Computed values

B3LYP-D4/C-PCM run on first transition state in the aqueous cleavage of the Sn-O bond of Sn(CH3)(OH)2-OSn(OH)2CH3 (a cluster model of a tin-oxo resist) by HF2⁻, 3 further explicit waters, etchant at 1 mol/L, a path on which the metal first binds the new group; at this point: Sn-F forms and H transfer finished: Sn–O(leaving group) distance = 1.996 Å, imaginary-mode frequency ν_i (magnitude) = 65 cm^-1, bond-forming Sn–F distance = 2.746 Å, ∠(incoming group···central atom–leaving group) = 81 °
B3LYP-D4/C-PCM run on first transition state in the aqueous cleavage of the Sn-O bond of Sn(OH)3-OSi(OH)3 (a cluster model of a silicate of Sn) by F⁻, 3 further explicit waters, etchant at 1 mol/L, a path on which the metal first binds the new group; at this point: Sn-F forms finished: Sn–O(leaving group) distance = 1.987 Å, imaginary-mode frequency ν_i (magnitude) = 94 cm^-1, bond-forming Sn–F distance = 2.963 Å, ∠(incoming group···central atom–leaving group) = 78 °